Crystal  System  Theory  Remark  Result
amorphous SiO2 surface bearing 4.1 Si-CH3 groups per square nanometer  etch step (*O)3Si(CH3) + H2O(g) → (*O)2Si(CH3)(OH) + *OH (H2O breaking the Si-O back bond), at the Si atom initially coordinated to three O at 1.61, 1.64 and 1.66 Å and one C at 1.84 Å, breaking the 1.66 Å bond, 1.45 nm² supercell  rev-vdW-DF2//r²SCAN+rVV10  r2SCAN+rVV10 missed its lab check on barriers; may include the release of crowding strain; one patch of a glass that a learned potential made; one site of one small amorphous model  activation barrier (from the adsorbed state) 1.49 eV; transition-state energy (relative to the separated reactants) 1.09 eV; reverse barrier 2.16 eV
otherwise H-terminated Si(110)  reaction Si2H6(g) → SiH3* + SiH3* (dissociative adsorption) at two bonded surface atoms (bare Si and bare Si), periodic surface cell, 1.25 nm²  r²SCAN+rVV10  this method missed its lab check on barriers  activation barrier (from the adsorbed state) 0.36 eV; transition-state energy (relative to the separated reactants) -0.11 eV; reverse barrier 2.45 eV; overall barrier (largest rise from any state to a later one) 0.36 eV
β-Si3N4(0001) with 6.0 OH and 6.0 NH per nm², carrying the product of O-H* + MoO2Br2 → O-MoO2Br* + HBr  reaction MoO2Br* + H2 → MoHO2* + HBr, simulation cell cross-section 1.50 nm²  rev-vdW-DF2//r²SCAN+rVV10  not checked against measurements; the reference surface relaxed to a lower form; the slab has a lower form  activation barrier (from the adsorbed state) 1.46 eV; transition-state energy (relative to the separated reactants) 1.39 eV; reaction energy (from the separated reactants to the adsorbed products) 1.19 eV; reaction energy (from the separated reactants to the separated products) 1.45 eV; desorption energy of the gaseous product 0.26 eV
pristine TiN(100)  reaction SiMe2(tBu)(NMe2) → C8H20NSi* + H* (by C-H scission, on the surface's metal atoms; SiMe2(tBu)(NMe2) = (tert-butyl)(dimethylamino)dimethylsilane), simulation cell cross-section 1.16 nm²  rev-vdW-DF2//r²SCAN+rVV10  r2SCAN+rVV10 missed its lab check on barriers  activation barrier (from the adsorbed state) 1.82 eV; transition-state energy (relative to the separated reactants) 0.95 eV
aminated m-HfO2(001) (3.8 μ-NH2 and 3.8 μ-OH per nm²)  reaction NH2* + BuSH → SBu* + NH3 (BuSH = butanethiol), simulation cell cross-section 1.06 nm²  rev-vdW-DF2//r²SCAN+rVV10  r2SCAN+rVV10 missed its lab check on barriers; the slab has a lower form  activation barrier (from the adsorbed state) 0.45 eV; transition-state energy (relative to the separated reactants) -0.24 eV
Si0.5Ge0.5(100)-(2×1), with one H on each dimer atom  etch step (*Si)SiH3 + *Ge-H → *Si + *Ge + SiH4(g) (SiH4 leaving, with a neighbour's H; once the site has reacted with 2 H2), at the Si that starts bonded to H at 1.48, H at 1.48, H at 1.49 and Si at 2.35 Å, whose 2.35 Å bond breaks, 1.22 nm² cell  rev-vdW-DF2//r²SCAN+rVV10  r2SCAN+rVV10 missed its lab check on barriers; one random arrangement of the alloy  activation barrier 1.43 eV
amorphous Ta2O5 with 4.7 OH per nm²  reaction O-H* + Ru(dmpd)2 → O-Ru(dmpd)* + Hdmpd (Ru(dmpd)2 = bis(2,4-dimethylpentadienyl)ruthenium), 1.27 nm² cell  r²SCAN+rVV10  this method missed its lab check on barriers; a higher saddle may lie on the way; one patch of a glass that a learned potential made; the slab has a lower form  activation barrier (from the adsorbed state) 0.60 eV; transition-state energy (relative to the separated reactants) -0.80 eV
bare Mo(110)  reaction [C4H9O3P]H* + MoCl5 → [C4H9O3P]MoCl4* + HCl at a full inhibitor layer of butylphosphonic acid (bound by BuPO3H2 → PC4H10O3* + ½ H2; 5.9 per nm²), less one molecule per cell,, 1.54 nm² cell  r²SCAN+rVV10  not checked against measurements; from a constrained structure, not a true saddle; the adsorbed precursor is ionized, so this holds only at about one per cell; the reference layer relaxed to a lower form  activation barrier (from the adsorbed state) 2.51 eV